Simulation summary

Calculations on Ti4C3N [Pm-3m, no. 221] with r2SCAN meta-GGA yield a mass density of 5.04 g/cc, an E_hull (compound itself excluded from the hull) of -2 meV/atom, a cohesive energy of the solid of 7.05 eV atom⁻¹ and an electronic density of states at the Fermi level N(EF) of 0.21 per eV per atom. Calculations on Fe3Cr5O12 [R3, no. 146] with r2SCAN meta-GGA yield a mass density of 5.26 g/cc, an E_hull (compound itself excluded from the hull) of 23 meV/atom and a cohesive energy of the solid of 5.41 eV atom⁻¹. With r2SCAN meta-GGA, we obtain for GdPt2Sn [P63/mmc, no. 194] a formation energy from the elements of -1.03 eV atom⁻¹. Calculations on half-Heusler NbRuSb [F-43m] with r2SCAN+rVV10 yield a bulk modulus of 187 GPa.